Computed values

compound; space group; system; theory; remark; result; lab value
K2PRb; Fm-3m; As incorporated on the P sublattice, site fraction 1/8; DFT (PBEsol); -; substitutional energy -0.39 eV; -
Cl6HgInTl; P312; -; r2SCAN meta-GGA; doubtful: two programs disagree under PBEsol; cell length c 6.943 Å; -
Br2Cl4K2Mn; I4/mmm; (1 0 1) slab, 17.0 Å thick film; vdW-DF-C09; doubtful: it includes the strain energy of another functional's geometry; surface energy γ 0.23 J/m²; -
AlGa8Sc2; P4/mmm; neutral missing Al atom, 44-site supercell, all Δμ = 0 relative to the elemental phases; PET-OMAD-S (machine-learned potential); -; formation energy 0.18 eV; -
La3Se4; I-43d; -; optB88-vdW; -; DOS within ~0.4 eV of E_F 0.633 states/eV per atom; -
SbVZr; I4/mmm; -; r2SCAN-L; doubtful: it includes the strain energy of another functional's geometry; ΔE_f -0.47 eV/atom; -
RuPd3Ge4; Pm; -; HSE06 hybrid DFT; -; DOS within ~0.4 eV of E_F 0.227 states/eV per atom; -
ilmenite-type ZnTiO3; R-3; (10-11) surface, 16.7 Å film; HISS; -; computed smallest direct gap 5.460 eV; bulk ZnTiO3 (R-3): band gap = 3.1 eV
HfNb2S8Zr; C2/m; neutral Nb-on-S antisite defect (site 4 of 4), 24-atom supercell; HSE06+D3(BJ); -; DOS within ~0.4 eV of E_F 0.278 states/eV per atom; -
NpSi; Cmcm; (001) surface, 13.6 Å film; DFT (PBEsol); -; surface energy γ 1.74 J/m²; -
ε-InSe; -; Nb incorporated on the Se sublattice (site 2 of 2), site fraction 1/16; r2SCAN+rVV10; -; "cell length a 4.034 Å; cell length c 16.20 Å; mean dopant–neighbour distance over the 3 closest atoms 2.700 Å; relative variation of the volume per atom -3.063 %"; -
PtAuB2; F222; -; r2SCAN meta-GGA; -; DOS within ~0.4 eV of E_F 0.278 states/eV per atom; -